{"formula": "B1 PbS", "case": "Te_S defect, sublattice concentration 1/16", "xc": "DFT-PBEsol", "calculated widest band gap in the vicinity of the Fermi level [eV]": 0.320, "calculated energy of the lowest unoccupied state relative to the highest occupied state [eV]": 0.320, "measured": "undoped PbS (Fm-3m): band gap 0.41 eV (direct)"}